Computed values

slab model of the orthorhombic Pca21 HfO2 (111) surface (free-standing, 10 cation layers), polar axis [001], positive face: F⁻ added, negative face: O → F, 1 each per 45 Å² by r2SCAN+rVV10 (remark: not checked against measurements) => effective coordination number (ECN) in cation layer 7, counting from the positively polarised face 6.8, effective coordination number (ECN) in cation layer 8, counting from the positively polarised face 6.8, effective coordination number (ECN) in cation layer 9, counting from the positively polarised face 6.8, effective coordination number (ECN) in cation layer 10, counting from the positively polarised face 5.9